DFT results

[HSE06] Li2BaTe2 (I4/mmm, #139): volume = 28.3 Å³/atom
[r²SCAN] Cu2Hg2Ga2TeS5 (P1, #1): volume = 22.2 Å³/atom